Simulation summary

scalar-relativistic r²SCAN gives an isolated pair of neutral V and Nb atoms (lowest electronic state found, positive if the Nb end is positive) a dipole moment (0.6 Å apart) of -5.48 D, a dipole moment (0.7 Å apart) of -3.80 D, a dipole moment (0.8 Å apart) of -1.25 D, a dipole moment (0.9 Å apart) of 0.38 D, a dipole moment (1 Å apart) of 0.73 D and a dipole moment (1.1 Å apart) of 0.49 D. ωB97M-V without VV10//ωB97X-D3(BJ) gives gaseous NiCp (name: (cyclopentadienyl)nickel) a dipole moment of 2.42 D. ωB97M-V without VV10//ωB97X-D3(BJ) gives gaseous FeH2(CO)4 (name: tetracarbonyldihydridoiron) a dipole moment of 0.75 D. scalar-relativistic r²SCAN predicts that a single gas-phase pair of neutral Cr and Fe atoms (lowest electronic state found, positive if the Fe end is positive) has a dipole moment (0.2 Å apart) of 0.98 D, a dipole moment (0.25 Å apart) of 0.31 D, a dipole moment (0.3 Å apart) of 0.29 D, a dipole moment (0.35 Å apart) of 0.60 D, a dipole moment (0.4 Å apart) of 0.09 D and a dipole moment (0.45 Å apart) of -3.46 D. PBE0-D3(BJ) predicts that gaseous ZnMeF has a dipole moment of 2.79 D, a HOMO energy of -8.87 eV, a calculated HOMO-LUMO gap of 8.11 eV, a zero-point energy of 98.7 kJ/mol, a standard entropy at 298 K of 278 J/(mol K) and a harmonic wavenumber of the strongest infrared band of 707 cm-1. PBE0-D3(BJ) predicts that gaseous Sc(hmds)3 (hmds: bis(trimethylsilyl)amido) has a dipole moment of 2.53 D, a HOMO energy of -6.55 eV, a calculated HOMO-LUMO gap of 5.71 eV, a zero-point energy of 1803.7 kJ/mol, a standard entropy at 298 K of 1121 J/(mol K) and a harmonic wavenumber of the strongest infrared band of 990 cm-1. ωB97M-V without VV10//ωB97X-D3(BJ) gives gaseous Ru(allyl)(CO) (name: (allyl)(carbonyl)ruthenium) a dipole moment of 2.07 D. rev-vdW-DF2 gives gaseous Hf(C7H13N2)2(NMe2)2 (C7H13N2 has SMILES CN=C(C)C=C(C)[N-]C) (from the crystal with space group P21/c, 4 formula units per primitive cell, hypothetical packing copied from the Zr analogue) a dipole moment of 2.38 D and a mean Hf-N bond length of 2.196 Å. PBE0-D3(BJ) gives gaseous SiCl3N(CH3)2 a dipole moment of 2.53 D, a HOMO energy of -7.22 eV, a calculated HOMO-LUMO gap of 6.89 eV, a zero-point energy of 233.0 kJ/mol and a standard entropy at 298 K of 412 J/(mol K). scalar-relativistic r²SCAN predicts that a single gas-phase pair of neutral Be and Hf atoms (lowest electronic state found, positive if the Hf end is positive) has a dipole moment (1 Å apart) of 3.33 D, a dipole moment (1.1 Å apart) of 3.34 D, a dipole moment (1.2 Å apart) of 3.18 D, a dipole moment (1.3 Å apart) of 2.92 D, a dipole moment (1.4 Å apart) of 2.66 D and a dipole moment (1.5 Å apart) of 2.53 D. PBE0-D3(BJ) predicts that gaseous BMe2(NHMe) has a dipole moment of 1.31 D, a HOMO energy of -7.33 eV, a calculated HOMO-LUMO gap of 7.12 eV, a zero-point energy of 349.6 kJ/mol, a standard entropy at 298 K of 348 J/(mol K) and a harmonic wavenumber of the strongest infrared band of 1564 cm-1. ωB97X-D3(BJ) gives gaseous IrH(SiH3)(acac)(cod) (acac: acetylacetonate, cod: 1,5-cyclooctadiene) a dipole moment of 3.90 D. ωB97X-D3(BJ) predicts that gaseous Ru(CH3C(CH2)C(CH2)CH2)(CO)3 has a dipole moment of 2.31 D. scalar-relativistic r²SCAN predicts that a single gas-phase pair of neutral Ti and Ga atoms (lowest electronic state found, positive if the Ga end is positive) has a dipole moment (1.2 Å apart) of -5.86 D, a dipole moment (1.3 Å apart) of -5.71 D, a dipole moment (1.4 Å apart) of -5.62 D, a dipole moment (1.5 Å apart) of -5.57 D, a dipole moment (1.6 Å apart) of -1.19 D and a dipole moment (1.8 Å apart) of -1.46 D. PBE0-D3(BJ) gives gaseous LaCp2(NEtMe) a dipole moment of 1.78 D, a HOMO energy of -5.62 eV, a calculated HOMO-LUMO gap of 4.42 eV, a zero-point energy of 723.1 kJ/mol, a standard entropy at 298 K of 555 J/(mol K) and a harmonic wavenumber of the strongest infrared band of 780 cm-1. ωB97M-V without VV10//ωB97X-D3(BJ) predicts that gaseous Sn(NH2) (name: amidotin) has a dipole moment of 0.64 D. scalar-relativistic r²SCAN gives a single gas-phase pair of neutral I and Pt atoms (lowest electronic state found, positive if the Pt end is positive) a dipole moment (0.4 Å apart) of -1.28 D, a dipole moment (0.45 Å apart) of -1.80 D, a dipole moment (0.5 Å apart) of -2.01 D, a dipole moment (0.6 Å apart) of -1.76 D, a dipole moment (0.7 Å apart) of -2.95 D and a dipole moment (0.8 Å apart) of -2.40 D. PBE0-D3(BJ) gives gaseous Ga(NH2) a dipole moment of 0.69 D, a HOMO energy of -6.70 eV, a calculated HOMO-LUMO gap of 5.47 eV, a zero-point energy of 60.6 kJ/mol, a standard entropy at 298 K of 252 J/(mol K) and a harmonic wavenumber of the strongest infrared band of 310 cm-1. rev-vdW-DF2 predicts that gaseous Al(C5H6ClO2)3 (C5H6ClO2 has SMILES CC(=O)C(Cl)=C(C)[O-]) (from the crystal with space group C2/c, 2 formula units per primitive cell) has a dipole moment of 0.20 D and a mean Al-O bond length of 1.889 Å. ωB97X-D3(BJ) predicts that gaseous WH(CH3)Cp2 has a dipole moment of 1.90 D. ωB97M-V without VV10//ωB97X-D3(BJ) gives gaseous SnMe2Br2 (name: dibromodimethyltin) a dipole moment of 3.46 D. scalar-relativistic r²SCAN predicts that a single gas-phase pair of neutral Ar and Sc atoms (lowest electronic state found, positive if the Sc end is positive) has a dipole moment (0.2 Å apart) of -0.72 D, a dipole moment (0.25 Å apart) of -1.46 D, a dipole moment (0.3 Å apart) of -0.20 D, a dipole moment (0.35 Å apart) of -0.64 D, a dipole moment (0.4 Å apart) of -0.76 D and a dipole moment (0.45 Å apart) of 3.18 D. scalar-relativistic r²SCAN gives a single gas-phase pair of neutral Nb and La atoms (lowest electronic state found, positive if the La end is positive) a dipole moment (0.35 Å apart) of -0.27 D, a dipole moment (0.4 Å apart) of -4.20 D, a dipole moment (0.45 Å apart) of -3.30 D, a dipole moment (0.5 Å apart) of -2.10 D, a dipole moment (0.6 Å apart) of -1.88 D and a dipole moment (0.7 Å apart) of -1.32 D. PBE0-D3(BJ) predicts that gaseous PtF6 (remark: spin-orbit coupling is treated only roughly) has a dipole moment of 0.00 D, a HOMO energy of -11.02 eV, a calculated HOMO-LUMO gap of 2.51 eV, a zero-point energy of 38.2 kJ/mol and a standard entropy at 298 K of 347 J/(mol K). PBE0-D3(BJ) gives gaseous Ni(CO)4 a dipole moment of 0.00 D, a HOMO energy of -7.74 eV, a calculated HOMO-LUMO gap of 6.72 eV, a zero-point energy of 84.7 kJ/mol, a standard entropy at 298 K of 394 J/(mol K) and a harmonic wavenumber of the strongest infrared band of 2148 cm-1. ωB97M-V without VV10//ωB97X-D3(BJ) predicts that gaseous HfMeCl (name: chloro(methyl)hafnium) has a dipole moment of 1.88 D. ωB97M-V without VV10//ωB97X-D3(BJ) predicts that gaseous ZrF3(NH2) (name: amidotrifluorozirconium) has a dipole moment of 2.43 D. ωB97M-V without VV10//ωB97X-D3(BJ) gives gaseous guan (name: the neutral radical of the N,N'-diisopropyl-2-dimethylamidoguanidinato ligand) a dipole moment of 1.49 D. scalar-relativistic r²SCAN predicts that an isolated pair of neutral Ca and Au atoms (lowest electronic state found, positive if the Au end is positive) has a dipole moment (0.7 Å apart) of -2.92 D, a dipole moment (0.8 Å apart) of -2.28 D, a dipole moment (0.9 Å apart) of -2.64 D, a dipole moment (1 Å apart) of -3.40 D, a dipole moment (1.1 Å apart) of -4.27 D and a dipole moment (1.2 Å apart) of -5.03 D. ωB97M-V without VV10//ωB97X-D3(BJ) gives gaseous Zn(dmae)2 (name: bis(2-dimethylaminoethoxo)zinc) a dipole moment of 4.20 D. scalar-relativistic r²SCAN predicts that a single gas-phase pair of neutral N and Na atoms (lowest electronic state found, positive if the Na end is positive) has a dipole moment (0.3 Å apart) of -2.24 D, a dipole moment (0.35 Å apart) of -2.21 D, a dipole moment (0.4 Å apart) of -2.42 D, a dipole moment (0.45 Å apart) of 1.07 D, a dipole moment (0.5 Å apart) of 0.80 D and a dipole moment (0.6 Å apart) of -0.11 D. scalar-relativistic r²SCAN gives a single gas-phase pair of neutral Y and W atoms (lowest electronic state found, positive if the W end is positive) a dipole moment (1.4 Å apart) of -0.61 D, a dipole moment (1.5 Å apart) of -1.01 D, a dipole moment (1.6 Å apart) of -1.50 D, a dipole moment (1.8 Å apart) of -4.32 D, a dipole moment (2 Å apart) of -4.19 D and a dipole moment (2.2 Å apart) of -3.46 D.